First-principles data

Task: estimate the r²SCAN result for W substituting for Al at the coincidence interface of RuAl(110) with O-terminated α-quartz SiO2(0001) (most stable site, one solute atom per 1.26 nm², matched at 10:6 surface cells, rotated by 0°, SiO2 strained by 1.1% and -1%) (remark: an idealized interface, with no sites tried inside the SiO2; the partner has distorted; may not be fully relaxed; the host has moments that may be an artifact; the interface was relaxed in a higher electronic state).
Answer: nearest Ru neighbor distance of the W solute 2.46 angstrom, nearest Al neighbor distance of the W solute 2.91 angstrom, net atomic charge of the W solute (Bader) 0.82 e and site volume of the W solute from Voronoi tessellation 14.7 Å^3